First-principles data

PET-OMat-S (machine-learned potential) predicts that GaAl3N4 [P-43m] (at 5 GPa) has a directionally averaged lattice thermal conductivity κ_L at 300 K of 122.7 W/mK and a mean κ_lat of the monoisotopic crystal at T = 300 K of 130.6 W/mK.